Crystal	Case	Method	Remark	Initial-state adsorption energy E$_{ad}$ (negative for binding) [eV]	Reaction energy from separated reactants to separated products [eV]	Reaction energy ΔE$_r$ (free reactants to adsorbed products, desorption excluded) [eV]	Desorption energy E$_{des}$ of the volatile product [eV]
hydrogen-terminated silicon (111) with one Si-H bond per top-layer atom	etch step (*Si)SiHCl2 + HCl(g) → *SiH + SiHCl3(g) (HCl breaking the last Si-Si back bond), 1.15 nm² cell	r²SCAN+rVV10	not checked against measurements	-0.21	-0.62	-0.86	0.24